When neutral antisite Ge on the Ag sublattice in Pd6Ag2Ge (space group No. 189) (periodic cell with 27 atoms) is calculated with DFT (r2SCAN), the N(E) within ~0.4 eV of EF is 0.416 states/eV per atom.